[r²SCAN] Ga2SnSe3 in P3m1: density ρ = 4.79 g cm⁻³, formation energy with respect to competing phases = 34 meV/atom, energy of cohesion = 3.33 eV atom⁻¹
[r²SCAN] Ta3Ge in I-4, (100) surface: surface formation energy = 2.64 J/m²